Stillinger-Weber (force field) gives CdZnSSe in Pmm2 a modulus of rigidity (Hill average) of 36.44 GPa, an aggregate Young's modulus Y (VRH) of 92.91 GPa, a polycrystalline Poisson's ratio ν (Hill average) of 0.275, a polycrystalline longitudinal elastic wave velocity v_l of 4.822 km s⁻¹, an isotropic aggregate V_S of 2.686 km s⁻¹ and an elastic Debye temperature θ_D of 309.8 K.
PBE gives MgMn4S6 in R-3 ((0001)-plane biaxial strain: -3.6%) a theoretical band gap of 0.00 eV.
MACE-MPA-0 (machine-learned potential) gives Co3Ag3Sn2 in R3m a ΔE_f of 0.23 eV/atom.
PBEsol predicts that gamma-TaNO has an electron effective mass of 1.17 mₑ.